Computed values

TaNb2C3 (Immm) ([001] axis strained uniaxially by -2.25%) was studied in PET-OMat-S (machine-learned potential), where its energy relative to the unstrained cell equals 6.945 meV/atom and its uniaxial stress, positive in tension equals -8.787 GPa.